Computed values

formula  space group  case  functional  largest displacement magnitude among host-lattice atoms [Å]
GaAlNP  Pmn21  neutral N interstitial, 32-atom cell  GGA-PBEsol  0.522